[r2SCAN+rVV10] InMe3 adsorbed on hydroxylated bixbyite Y2O3(111), with 3.1 bridging OH per nm², associative (non-dissociative) adsorption at 0.52 nm⁻²: minimum C-Y distance between adsorbate C and surface Y = 2.93 Å, minimum In-O distance between adsorbate In and surface O = 2.17 Å, largest adsorption-induced change in In-C bond length = 0.088 Å